Simulation summary

Formula; Space group; System; Theory; Remark; Result; expt.
LuIn2BiTe4; P2/m; -; DFT (PBEsol); doubtful: differences from other cells or methods may come from unequal k-meshes, smearings or other settings; "isotropic shear modulus μ (Hill approximation) 20.29 GPa; E_Hill 51.17 GPa"; -
VWMoSe6; P3m1; -; rVV10; -; "isotropic shear modulus μ (Hill approximation) 28.75 GPa; E_Hill 71.88 GPa; elastic stiffness coefficient c11 155.9 GPa; elastic stiffness coefficient c12 41.83 GPa; elastic stiffness coefficient c13 16.22 GPa; elastic stiffness coefficient c33 48.41 GPa"; -
CoIrNi2Si4; Pmm2; -; PET-OMat-S (machine-learned potential); -; "isotropic shear modulus μ (Hill approximation) 84.36 GPa; E_Hill 221.0 GPa; Hill-averaged Poisson ratio 0.310; longitudinal wave velocity of the polycrystalline aggregate 6.096 km/s; polycrystalline shear wave velocity 3.200 km/s; Debye temperature from elastic constants 463.9 K"; -
CeNiMg; P-62m; -; SevenNet-l3i5 (machine-learned potential); -; "isotropic shear modulus μ (Hill approximation) 17.39 GPa; E_Hill 47.73 GPa; elastic stiffness coefficient c11 78.88 GPa; elastic stiffness coefficient c12 47.44 GPa; elastic stiffness coefficient c13 58.49 GPa; elastic stiffness coefficient c33 77.28 GPa"; -
Rb2TiF5; P4/mmm; -; SevenNet-l3i5 (machine-learned potential); -; "isotropic shear modulus μ (Hill approximation) 8.14 GPa; E_Hill 21.32 GPa; elastic stiffness coefficient c11 29.33 GPa; elastic stiffness coefficient c12 4.19 GPa; elastic stiffness coefficient c13 9.48 GPa; elastic stiffness coefficient c33 85.24 GPa"; -
Ti4CoPd; P4/mmm; -; MACE-MPA-0 (machine-learned potential); -; "isotropic shear modulus μ (Hill approximation) 46.15 GPa; E_Hill 126.2 GPa; elastic stiffness coefficient c11 242.3 GPa; elastic stiffness coefficient c12 106.8 GPa; elastic stiffness coefficient c13 140.8 GPa; elastic stiffness coefficient c33 172.4 GPa"; -
Mn2NbB4; Immm; -; PET-OMat-S (machine-learned potential); -; "isotropic shear modulus μ (Hill approximation) 185.0 GPa; E_Hill 448.9 GPa; Hill-averaged Poisson ratio 0.213; longitudinal wave velocity of the polycrystalline aggregate 8.777 km/s; polycrystalline shear wave velocity 5.298 km/s; Debye temperature from elastic constants 842.9 K"; -
CaSiOSe2; P212121; -; r2SCAN meta-GGA; -; "isotropic shear modulus μ (Hill approximation) 24.87 GPa; E_Hill 58.97 GPa; Hill-averaged Poisson ratio 0.185; longitudinal wave velocity of the polycrystalline aggregate 4.212 km/s; polycrystalline shear wave velocity 2.618 km/s"; -
CaScTl6; P4/mmm; -; PET-OMat-S (machine-learned potential); -; "isotropic shear modulus μ (Hill approximation) 12.50 GPa; E_Hill 33.55 GPa; elastic stiffness coefficient c11 47.91 GPa; elastic stiffness coefficient c12 30.40 GPa; elastic stiffness coefficient c13 28.42 GPa; elastic stiffness coefficient c33 48.13 GPa"; -
FrAg2CuTe2; C2/m; keeping the FrAg2CuSe2 lattice; r2SCAN meta-GGA; -; "isotropic shear modulus μ (Hill approximation) 8.77 GPa; E_Hill 23.23 GPa; Hill-averaged Poisson ratio 0.325; longitudinal wave velocity of the polycrystalline aggregate 2.325 km/s; polycrystalline shear wave velocity 1.185 km/s"; -
Pu2Pt2Ga; P4/mbm; -; PET-OMat-S (machine-learned potential); not the ground state; "isotropic shear modulus μ (Hill approximation) 31.15 GPa; E_Hill 84.36 GPa; elastic stiffness coefficient c11 119.9 GPa; elastic stiffness coefficient c12 75.33 GPa; elastic stiffness coefficient c13 84.90 GPa; elastic stiffness coefficient c33 146.5 GPa"; -
SiGe8C; R3m; -; MACE-MPA-0 (machine-learned potential); -; "isotropic shear modulus μ (Hill approximation) 35.01 GPa; E_Hill 89.74 GPa; elastic stiffness coefficient c11 122.6 GPa; elastic stiffness coefficient c12 46.45 GPa; elastic stiffness coefficient c13 36.93 GPa; elastic stiffness coefficient c33 130.5 GPa"; -
ZnHgSe2; P-4m2; -; PET-OMat-S (machine-learned potential); -; "isotropic shear modulus μ (Hill approximation) 19.30 GPa; E_Hill 51.03 GPa; elastic stiffness coefficient c11 77.71 GPa; elastic stiffness coefficient c12 24.08 GPa; elastic stiffness coefficient c13 40.42 GPa; elastic stiffness coefficient c33 64.46 GPa"; -
SrGeV2O8; P-3; -; PET-MAD-S 1.6+D3(BJ) (machine-learned potential); -; "isotropic shear modulus μ (Hill approximation) 33.36 GPa; E_Hill 75.88 GPa; elastic stiffness coefficient c11 68.20 GPa; elastic stiffness coefficient c12 -10.24 GPa; elastic stiffness coefficient c13 35.38 GPa; elastic stiffness coefficient c33 114.2 GPa"; -
ZrNiCuSi2; I-4m2; -; SevenNet-0 (machine-learned potential); -; "isotropic shear modulus μ (Hill approximation) 40.82 GPa; E_Hill 112.0 GPa; elastic stiffness coefficient c11 180.2 GPa; elastic stiffness coefficient c12 119.1 GPa; elastic stiffness coefficient c13 128.0 GPa; elastic stiffness coefficient c33 212.2 GPa"; -
LiSnH; P21/m; -; PET-OMat-S (machine-learned potential); -; "isotropic shear modulus μ (Hill approximation) 12.82 GPa; E_Hill 31.71 GPa; Hill-averaged Poisson ratio 0.237; longitudinal wave velocity of the polycrystalline aggregate 3.006 km/s; polycrystalline shear wave velocity 1.765 km/s; Debye temperature from elastic constants 226.4 K"; -
CsHgAlCl6; P312; -; PET-OMat-S (machine-learned potential); -; "isotropic shear modulus μ (Hill approximation) 4.88 GPa; E_Hill 13.25 GPa; elastic stiffness coefficient c11 29.61 GPa; elastic stiffness coefficient c12 19.28 GPa; elastic stiffness coefficient c13 9.07 GPa; elastic stiffness coefficient c33 16.92 GPa"; -
Cr2NiAg; P4/mmm; -; PET-OMat-S (machine-learned potential); -; "isotropic shear modulus μ (Hill approximation) 76.63 GPa; E_Hill 202.6 GPa; ω_max(Γ) of the simulation cell 283.3 cm^-1; Hill-averaged Poisson ratio 0.322"; -
ScHfNi4Si2; Amm2; -; SevenNet-0 (machine-learned potential); -; "isotropic shear modulus μ (Hill approximation) 38.67 GPa; E_Hill 106.9 GPa; Hill-averaged Poisson ratio 0.382; longitudinal wave velocity of the polycrystalline aggregate 5.119 km/s; polycrystalline shear wave velocity 2.236 km/s; Debye temperature from elastic constants 313.4 K"; -
AlSe2; P1; -; DFT (PBEsol); doubtful: this method may have relaxed the cell to another structure than the given one; "isotropic shear modulus μ (Hill approximation) 18.90 GPa; E_Hill 46.43 GPa"; -
Zn3HfSe2Br6; P21/c; -; PET-OMat-S (machine-learned potential); -; "isotropic shear modulus μ (Hill approximation) 11.49 GPa; E_Hill 28.52 GPa; Hill-averaged Poisson ratio 0.241; longitudinal wave velocity of the polycrystalline aggregate 2.658 km/s; polycrystalline shear wave velocity 1.553 km/s; Debye temperature from elastic constants 166.2 K"; -
In5GaP6; P3m1; -; GFN1-xTB (tight binding); -; "isotropic shear modulus μ (Hill approximation) 27.07 GPa; E_Hill 71.79 GPa; elastic stiffness coefficient c11 105.1 GPa; elastic stiffness coefficient c12 51.17 GPa; elastic stiffness coefficient c13 43.56 GPa; elastic stiffness coefficient c33 134.4 GPa"; -
Co2Cu5; R-3m; -; PET-OMat-S (machine-learned potential); -; "isotropic shear modulus μ (Hill approximation) 59.56 GPa; E_Hill 158.5 GPa; elastic stiffness coefficient c11 265.4 GPa; elastic stiffness coefficient c12 116.8 GPa; elastic stiffness coefficient c13 92.84 GPa; elastic stiffness coefficient c33 270.8 GPa"; -
AGSe (AgGaSe2); P-4m2; -; DFT (PBEsol); -; "isotropic shear modulus μ (Hill approximation) 18.06 GPa; E_Hill 49.35 GPa; elastic stiffness coefficient c11 89.43 GPa; elastic stiffness coefficient c12 35.92 GPa; elastic stiffness coefficient c13 55.03 GPa; elastic stiffness coefficient c33 86.64 GPa"; -
Mn3Fe7Ni2Pd2; P4mm; -; SevenNet-l3i5 (machine-learned potential); -; "isotropic shear modulus μ (Hill approximation) 64.18 GPa; E_Hill 172.1 GPa; elastic stiffness coefficient c11 262.4 GPa; elastic stiffness coefficient c12 81.23 GPa; elastic stiffness coefficient c13 188.4 GPa; elastic stiffness coefficient c33 287.3 GPa"; -
Mg2ScN; R-3m; -; HSE06 hybrid DFT; -; "isotropic shear modulus μ (Hill approximation) 30.47 GPa; E_Hill 78.95 GPa; elastic stiffness coefficient c11 159.0 GPa; elastic stiffness coefficient c12 42.39 GPa; elastic stiffness coefficient c13 23.55 GPa; elastic stiffness coefficient c33 101.6 GPa"; -
La4Ir3Cu; Pmm2; -; PET-OMat-S (machine-learned potential); -; "isotropic shear modulus μ (Hill approximation) 20.48 GPa; E_Hill 56.44 GPa; Hill-averaged Poisson ratio 0.378; longitudinal wave velocity of the polycrystalline aggregate 3.208 km/s; polycrystalline shear wave velocity 1.420 km/s; Debye temperature from elastic constants 164.4 K"; -
selenium dioxide (SeO2); P1; -; BEEF-vdW; -; "isotropic shear modulus μ (Hill approximation) 5.63 GPa; E_Hill 14.91 GPa; Hill-averaged Poisson ratio 0.323"; -
Sc5TiRu8In2; P2/m; -; MACE-MPA-0 (machine-learned potential); -; "isotropic shear modulus μ (Hill approximation) 66.14 GPa; E_Hill 172.4 GPa; Hill-averaged Poisson ratio 0.303; longitudinal wave velocity of the polycrystalline aggregate 5.314 km/s; polycrystalline shear wave velocity 2.825 km/s; Debye temperature from elastic constants 369.8 K"; -
silver thiogallate (AgGaS2); P-4m2; -; PET-OMat-S (machine-learned potential); -; "isotropic shear modulus μ (Hill approximation) 22.66 GPa; E_Hill 60.51 GPa; elastic stiffness coefficient c11 96.91 GPa; elastic stiffness coefficient c12 29.46 GPa; elastic stiffness coefficient c13 51.78 GPa; elastic stiffness coefficient c33 94.66 GPa"; AgGaS2 (I-42d): shear modulus 19 GPa, Young's modulus 52 GPa
Na2AgCl; Cmcm; -; SevenNet-0 (machine-learned potential); -; "isotropic shear modulus μ (Hill approximation) 9.79 GPa; E_Hill 24.69 GPa; Hill-averaged Poisson ratio 0.260; longitudinal wave velocity of the polycrystalline aggregate 3.174 km/s; polycrystalline shear wave velocity 1.807 km/s; Debye temperature from elastic constants 201.3 K"; -
ScNi2Cd; Fm-3m; -; SevenNet-l3i5 (machine-learned potential); -; "isotropic shear modulus μ (Hill approximation) 17.75 GPa; E_Hill 50.84 GPa; elastic stiffness coefficient c11 129.5 GPa; elastic stiffness coefficient c12 121.4 GPa; elastic stiffness coefficient c44 41.65 GPa; Hill-averaged Poisson ratio 0.432"; -